{"formula": "amorphous In-Ga-Zn-O (In:Ga:Zn = 3:1:1)", "case": "nearest metal to an H on metal at an O vacancy holding two H (charge +2)", "xc": "LAK ΔSCF on r2SCAN geometries", "remark": "not checked against measurements; a learned potential made the glass", "1-standard-deviation spread of the In 3d XPS chemical shift over the 4 sites at which that atom is indium [eV]": 0.25}
{"formula": "amorphous In-Ga-Zn oxide (In:Ga:Zn = 5:1:3)", "case": "nearest metal to an H on metal at interstitial H (charge -1)", "xc": "r2SCAN ΔSCF", "remark": "not checked against measurements; a learned potential made the glass; some sites include a lasting rearrangement of the glass; most sites probably have a lower form", "1-standard-deviation spread of the In 3d XPS chemical shift over the 13 sites at which that atom is indium [eV]": 0.19, "1-standard-deviation spread of the Zn 2p XPS chemical shift over the 11 sites at which that atom is zinc [eV]": 0.17}
{"formula": "amorphous ternary oxide containing indium and zinc in a mole ratio of 1 to 3", "case": "metal with a share of the trapped electrons at interstitial H (charge -1; with two electrons trapped on metals)", "xc": "HSE06 ΔSCF on r2SCAN geometries", "remark": "not checked against measurements; a learned potential made the glass; most sites may ionize in a larger cell; most sites include a lasting rearrangement of the glass; most sites are probably less stable than at charge +1", "1-standard-deviation spread of the In 3d XPS chemical shift over the 25 sites at which that atom is indium [eV]": 0.25}